First-principles data

grain-boundary Ar in bcc Mo, S3 (112)[1-10] symmetric tilt boundary, one impurity atom per 0.73 nm² by r²SCAN (remark: not checked against measurements) => free-surface segregation energy from a substitutional site in bulk Mo (negative if bound) (solute left where the cleavage finds it) -7.78 eV